Within r2SCAN+rVV10, the reaction SiCl3CH3(g) → SiCl2CH3* + Cl* (dissociative adsorption; SiCl2CH3 goes to the C atom and Cl to the Si atom) at an atom of a step's edge and the lower terrace's nearest (bare Si and bare C) on H-covered 4H-SiC(000-1) with bilayer steps, apart from the reacting sites (surface supercell of 2.62 nm²) is found to have an interatomic distance of the newly created Si-C bond in the reaction product of 2.13 angstrom and an interatomic distance of the newly created Cl-Si bond in the reaction product of 2.09 angstrom.